* Al in the Σ = 5 (310) symmetric tilt boundary of fcc Cu, tilt axis [001], 1.24 solutes per nm² of boundary: DFT (PBEsol) (remark: the same calculation in r2SCAN missed its lab check) most negative segregation energy among the sites, from the most stable site in bulk Cu (negative = attractive) -0.25 eV